First-principles data

| Crystal | Space group | Case | Theory | Remark | Highest zone-center phonon [cm⁻¹] |
|---|---|---|---|---|---|
| B₅PAs₂Sb₂ | Imm2 | - | r²SCAN | without LO-TO splitting | 725 |
| LaScPt₂Zn | I4̄m2 | -1.5% equibiaxial strain in (001) | PET-OMAD-S (machine-learned potential) | without LO-TO splitting | 238 |
| ordered CaSe₀.₈Te₀.₂ | I4/m | -3% equibiaxial strain in (001) | PBEsol | without LO-TO splitting | 244 |
| FeGa2Te4 | P-42m | -3.6% uniaxial strain along [001] | PET-OMat-S (machine-learned potential) | not the ground state; without LO-TO splitting | 216 |
| Al₂Cu₂S₂TeSe | Cm | - | HSE06 | without LO-TO splitting | 394 |
| PbZn₃STe₃ | R3m | - | PBEsol | without LO-TO splitting | 272 |
| In5PAs2Sb2 | C2/m | - | PBEsol | without LO-TO splitting | 227 |
| Mo₂Co₃Ni | P6̄m2 | - | PET-OMat-S (machine-learned potential) | without LO-TO splitting | 267 |